First-principles data

crystal	symmetry	case	method	density of states N(E) averaged over approximately EF ± 0.2 eV [states/eV per atom]
hexagonal ordered Ti2CGe0.5Sn0.5 (11-20) surface	P-6m2	7.8 Å film	vdW-DF	0.554
hexagonal SrCu3Si2 (10-10) surface	P63/mmc	3.5 Å film	r2SCAN	0.242